{"compound": "PtPdSi2", "space_group": "Pmc21, #26", "method": "r²SCAN", "a [Å]": 3.543, "lattice parameter b [Å]": 6.047, "c [Å]": 5.584, "mass per unit volume [g/cm3]": 9.931, "mean nearest-neighbour distance [Å]": 2.428, "min. internuclear distance [Å]": 2.408}
{"compound": "WC-type ruthenium monoboride(11-20)", "system": "5.7-Å-thick slab", "method": "PBEsol+DMFT", "largest paramagnetic-state d-shell local moment at long times [μ_B]": 0.201, "maximum equal-time d-shell moment [μ_B]": 1.508, "quasiparticle mass enhancement": 1.250}